At the PBEsol level, the close-packed A-type step (square microfacet) on the Ti-terminated (111) surface of TiN (#225) (unreconstructed, one layer high, from the vicinal (335) surface with terraces 9.5 Å wide, second lowest-energy edge termination in PBEsol at midway chemical potentials, whose least coordinated atom is Ti with 3 neighbours, with 0.33 more N atoms per period than the crystal and its terraces would have) (remark: such dipoles came out smaller than the few measured ones) shows a step dipole moment per period (positive if it lowers the work function) of 0.455 D.

At the LDA on rescaled PBEsol geometries level, the step running along the [010] direction on the (100) facet of Pt (#225) (unreconstructed, one layer high, from the vicinal (701) surface with terraces 13.7 Å wide) (remark: rough, as it depends on the slab's thickness; such dipoles came out smaller than the few measured ones) shows a step dipole moment per period (positive if it lowers the work function) of 0.148 D.

At the LDA on rescaled PBEsol geometries level, the [11-2]-oriented open step edge on the (111) face of NiSi2 (fluorite structure, unreconstructed, terrace ending in a whole Si-Ni-Si layer, one layer high, from the vicinal (375) surface with terraces 9.5 Å wide, second lowest-energy edge termination in PBEsol at midway chemical potentials, whose least coordinated atom is Si with 5 neighbours, stoichiometric) (remark: such dipoles came out smaller than the few measured ones) shows a step dipole moment per period (positive if it lowers the work function) of -0.482 D.